Formula, Symmetry, Functional, Formation enthalpy [eV atom⁻¹]
K3SbBr6, P21/c, r²SCAN+rVV10, -1.47